Simulation summary

According to ωB97X-D3(BJ), gaseous TeHEt⁺ (doublet, cation of: ethylhydridotellurium) has a center–ligand internuclear distance R(Te–H) of 1.656 angstrom, a center–ligand internuclear distance R(Te–C) of 2.123 angstrom and a C–Te–H angle of 94 degrees. According to ωB97X-D3(BJ), gaseous TeHF⁻ (doublet, anion of: fluorohydridotellurium) has a R_Te–H of 1.653 angstrom, a R_Te–F of 2.287 angstrom and a F–Te–H angle of 80 degrees. According to ωB97X-D3(BJ), gaseous TeH(CF3)⁻ (doublet, anion of: hydrido(trifluoromethyl)tellurium) has a R_Te–H of 1.654 angstrom, a R_Te–C of 2.692 angstrom and a C–Te–H angle of 78 degrees.